{"formula": "intermetallic RuPb2", "sg": "I4/mcm, no. 140", "xc": "SevenNet-l3i5 (machine-learned potential)", "formation energy [eV per atom]": 0.16}
{"formula": "tantalum iron telluride TaFeTe2", "sg": "P3m1, no. 156", "case": "two-dimensional structure, 3 layers", "xc": "PBEsol+SOC", "remark": "doubtful", "work function [eV]": 4.37}